At the HSE12s level, rhombohedral BaRh₂Sn [R3̄m] (+1.5% [0001] uniaxial strain) shows a DOS within ~0.2 eV of E_F of 0.321 states/eV per atom, a ⟨v_F⟩ of 6.517 10⁵ m/s, a strain energy E_s of 1.260 meV/atom and a uniaxial stress (tension positive) of 1.012 GPa.